DFT results

rev-vdW-DF2 predicts that the band of the bend of OH bonded to two Al (the lower in wavenumber of 2 such; 5 modes per cell) on α-Al2O3(0001) (hydroxylated, bridging OH: 15.3 nm⁻²) (1.4 nm² cell) (remark: such values missed their lab check in r2SCAN+rVV10) has an intensity-weighted mean harmonic frequency of 711 cm-1.

rev-vdW-DF2 gives the band of the C-H stretch of CH3 bonded to N (one mode per cell) at the reacting site after the step Hf(NEtMe)4 → Hf(NEtMe)3* + NEtMe* on p(2×2) asymmetric-dimer phase of bare Si(100) (1.2 nm² cell) (remark: the product may have lower forms) a harmonic vibrational wavenumber ν̃ of 2904 cm-1.